Computed values

oxygen vacancy (V_O) close to the interface between amorphous La2O3 and amorphous SiO2, interface 1, depth 1.8 Å into a-La2O3, 4 lanthanum neighbors
functional: r²SCAN
remark: one site in one model; shallow levels aren't counted; the defect moves or rebonds away from this site; a lower structure may be missing
lowest-formation-energy charge state with the Fermi level at the valence band edge of amorphous La2O3: 2 e
q at EF = E_CBM of amorphous La2O3: 0.00 e